Q: What does r2SCAN give for a neutral Ni-on-C antisite (Ni_C) in calcium hafnium nickel carbide (CaHfNi2C2) (P-4m2, no. 115) (cell size N_atoms = 24)?
A: The mean density of states in a window of roughly ±0.4 eV centred on E_F is 0.515 states/eV per atom.

Q: What does PW91 give for a neutral Al-on-Pt antisite (Al_Pt) in fluorite-type platinum dialuminide (Fm-3m, no. 225) (cell size N_atoms = 24)?
A: The mean density of states in a window of roughly ±0.4 eV centred on E_F is 0.365 states/eV per atom.

Q: What does GFN1-xTB (tight binding) give for substitutional Bi on the Nb site (Bi_Nb) in niobium tungsten selenide (NbWSe4) (P-3m1, no. 164) (with 25% bismuth) (remark: doubtful: it relaxed to a cell whose proportions differ from the given one's by over 8%)?
A: The mean density of states in a window of roughly ±0.4 eV centred on E_F is 0.538 states/eV per atom.

Q: What does PBEsol give for barium lanthanum arsenide (Ba3LaAs2) (C2/m, no. 12)?
A: The mean density of states in a window of roughly ±0.4 eV centred on E_F is 0.808 states/eV per atom.

Q: What does r2SCAN give for substitutional Fe on the Co site (Fe_Co) (next to 6 Co) in intermetallic Ti3Mo3Co7 (R3m, no. 160) (with 14.3% iron)?
A: The mean density of states in a window of roughly ±0.4 eV centred on E_F is 1.019 states/eV per atom, the spin polarization near the Fermi level is -15.80 %, the total spin magnetic moment of the cell is 9.997 Bohr magnetons and the largest on-site spin moment is 2.724 Bohr magnetons.

Task: estimate the PBEsol result for ordered Mg0.8Cd0.2Ag (P4/mmm, no. 123).
Answer: mean density of states in a window of roughly ±0.4 eV centred on E_F 0.277 states/eV per atom

Q: What does PBE give for a neutral O interstitial in β-tin Si (I41/amd) (32-atom cell) (remark: doubtful: the k-mesh, or the interpolation on it, may be too coarse)?
A: The mean density of states in a window of roughly ±0.4 eV centred on E_F is 0.370 states/eV per atom.

Q: What does PBE give for Ag substituting for Cu in Au2CuSn3 (P63/mcm) (25% Ag)?
A: The mean density of states in a window of roughly ±0.4 eV centred on E_F is 0.357 states/eV per atom.

Task: estimate the WC result for A15 niobium stannide.
Answer: mean density of states in a window of roughly ±0.4 eV centred on E_F 1.210 states/eV per atom

Q: What does PBE give for a neutral Pd-on-Zn antisite (Pd_Zn) in intermetallic PdZnAl4 (I222, no. 23) (24-atom simulation cell, -1.2% equibiaxial strain parallel to (100))?
A: The mean density of states in a window of roughly ±0.4 eV centred on E_F is 0.353 states/eV per atom.

Q: What does r2SCAN give for Hf substituting for Ta in Ta3Pb (Pm-3n) (1 in 24) (remark: doubtful)?
A: The mean density of states in a window of roughly ±0.4 eV centred on E_F is 0.849 states/eV per atom.

Q: What does MS2 give for substitutional Mn on the Co site (Mn_Co) in intermetallic Fe4Co (R-3m, no. 166) (with 25% manganese)?
A: The mean density of states in a window of roughly ±0.4 eV centred on E_F is 0.592 states/eV per atom, the spin polarization near the Fermi level is -3.06 %, the total spin magnetic moment of the cell is 44.24 Bohr magnetons and the largest on-site spin moment is 2.631 Bohr magnetons.